{"compound": "TiAlB4", "space_group": "P6/mmm", "system": "(1,1) superlattice", "method": "PET-MAD-S 1.6 (machine-learned potential)", "heat of formation [eV atom⁻¹]": -0.53}
{"compound": "Cs5CuO2Te", "space_group": "P4/mmm", "method": "GAM", "heat of formation [eV atom⁻¹]": -0.86}
{"compound": "Ca5NbO6", "space_group": "C2/m", "method": "SevenNet-l3i5 (machine-learned potential)", "heat of formation [eV atom⁻¹]": -2.58}
{"compound": "ordered Sn0.25Ge0.25Si0.5O2", "space_group": "C2/m", "method": "DFT (PBEsol)", "heat of formation [eV atom⁻¹]": -2.18}
{"compound": "Rh2CuAl", "space_group": "P4/mmm", "method": "WC", "heat of formation [eV atom⁻¹]": -0.51}
{"compound": "CsK4CuO2Se", "space_group": "P4/mmm", "method": "MACE-MPA-0 (machine-learned potential)", "heat of formation [eV atom⁻¹]": -1.13}
{"compound": "NiCuAl", "space_group": "Cmcm", "method": "PET-OMat-S (machine-learned potential)", "heat of formation [eV atom⁻¹]": -0.41}
{"compound": "CaMgBiCl", "space_group": "R-3m", "method": "DFT (LDA)", "heat of formation [eV atom⁻¹]": -1.34}
{"compound": "ordered CdSe0.2Te0.8", "space_group": "I-4m2", "method": "PET-OMat-S (machine-learned potential)", "heat of formation [eV atom⁻¹]": -0.49}
{"compound": "ZrSn2Se6", "space_group": "P-3m1", "method": "rev-vdW-DF2", "heat of formation [eV atom⁻¹]": -0.66}
{"compound": "ScNbB2", "space_group": "Amm2", "method": "SevenNet-l3i5 (machine-learned potential)", "heat of formation [eV atom⁻¹]": -0.61}
{"compound": "Ca4RuN4", "space_group": "P-1", "method": "MS0", "remark": "doubtful: it includes the strain energy of another functional's geometry", "heat of formation [eV atom⁻¹]": -0.63}
{"compound": "Nb3FeRh2", "space_group": "P4/mmm", "method": "DFT (r2SCAN)", "remark": "doubtful", "heat of formation [eV atom⁻¹]": -0.26}
{"compound": "Ca2SnO4", "space_group": "Pbam", "method": "MS1", "remark": "doubtful: it includes the strain energy of another functional's geometry", "heat of formation [eV atom⁻¹]": -2.60}
{"compound": "ordered ZnS0.8Te0.2", "space_group": "R3m", "method": "hybrid DFT (HSE06)", "remark": "doubtful: it includes the strain energy of another functional's geometry", "heat of formation [eV atom⁻¹]": -0.82}
{"compound": "Y3SbSe2", "space_group": "Immm", "method": "vdW-DF-cx", "remark": "doubtful: it includes the strain energy of another functional's geometry", "heat of formation [eV atom⁻¹]": -1.65}
{"compound": "SrAuSn2Si", "space_group": "I4mm", "method": "optB86b-vdW", "heat of formation [eV atom⁻¹]": -0.43}
{"compound": "LaVO4", "space_group": "I41/a", "method": "MS1", "heat of formation [eV atom⁻¹]": -3.14}
{"compound": "BeAg2SnTe3Se", "space_group": "P1", "method": "DFT (PBEsol)", "heat of formation [eV atom⁻¹]": -0.19}
{"compound": "RbBaBi", "space_group": "P4/nmm", "method": "DFT (PBEsol)", "heat of formation [eV atom⁻¹]": -0.68}
{"compound": "NaSrTlCl6", "space_group": "P312", "method": "DFT (r2SCAN)", "heat of formation [eV atom⁻¹]": -1.77}
{"compound": "YVO4", "space_group": "I41/amd", "method": "OFR2", "heat of formation [eV atom⁻¹]": -3.16}
{"compound": "BaBiO2I", "space_group": "Cmcm", "method": "DFT (r2SCAN)", "heat of formation [eV atom⁻¹]": -2.07}
{"compound": "Hg2Zn4Se3Te3", "space_group": "P3m1", "method": "OFR2", "heat of formation [eV atom⁻¹]": -0.43}
{"compound": "Mg2AuAs", "space_group": "Fm-3m", "method": "hybrid DFT (HSE06)", "heat of formation [eV atom⁻¹]": -0.47}
{"compound": "Ti5Te", "space_group": "C2/m", "method": "DFT (PBEsol)", "heat of formation [eV atom⁻¹]": -0.25}
{"compound": "Cs3BS2O", "space_group": "Pm", "method": "DFT (LDA)", "heat of formation [eV atom⁻¹]": -1.43}
{"compound": "KAgH2F4", "space_group": "I422", "method": "hybrid DFT (HSE06)", "heat of formation [eV atom⁻¹]": -1.87}
{"compound": "Ta3Zr2CN4", "space_group": "P3m1", "method": "DFT (PBEsol)", "heat of formation [eV atom⁻¹]": -1.16}
{"compound": "NaIrSe2", "space_group": "R3m", "method": "PET-MAD-S 1.6 (machine-learned potential)", "heat of formation [eV atom⁻¹]": -0.69}
{"compound": "Lu2CuAl3", "space_group": "Cm", "method": "rVV10", "remark": "doubtful: it includes the strain energy of another functional's geometry", "heat of formation [eV atom⁻¹]": -0.42}
{"compound": "B2NP", "space_group": "Pmc21", "method": "DFT (LDA)", "remark": "doubtful: it includes the strain energy of another functional's geometry", "heat of formation [eV atom⁻¹]": -0.54}